## 4H-silicon carbide [P6<sub>3</sub>mc], C–Ti defect pair (C<sub>Si</sub>–Ti<sub>Si</sub>), 4H, q = 0, C1 defect symmetry
HSE06 at r²SCAN's lattice results
remark: the defect has a further local mode, which wasn't calculated
average distance between the defect C atom and 3 neighboring C atoms: 1.648 Å